DFT results

When MoOCl2 on the Mo/Si-terminated (110) surface of tetragonal MoSi2 is calculated with rev-vdW-DF2, the shortest bond from adsorbate Mo to surface Si is 2.27 Å, the shortest bond from adsorbate Mo to surface Mo is 2.75 Å, the shortest bond from adsorbate Cl to surface Mo is 2.52 Å, the shortest bond from adsorbate O to surface Si is 1.75 Å, the shortest bond from adsorbate O to surface Mo is 2.12 Å and the longest Mo-Cl bond length within the adsorbate is 2.69 Å.